Simulation summary

ScMgPt2Al (No. 119) | r2SCAN+SOC | calculated energy gap: 0.00 eV
indium monoselenide (No. 58) | PBEsol (remark: doubtful: it relaxed to a cell whose proportions differ from the given one's by over 8%) | calculated energy gap: 0.23 eV [experiment: InSe (ε and β): band gap = 1.25 eV (298 K, direct, approximate)]